{"formula": "Rb2FeRuO6 (rubidium iron ruthenium oxide)", "sg": "R3m", "xc": "HSE", "remark": "doubtful: the cell and its end members may not have kept one structure", "energy of mixing ΔE_mix (reference states: RbRuO3 and RbFeO3, both in space group R-3m) [meV per atom]": -179.5}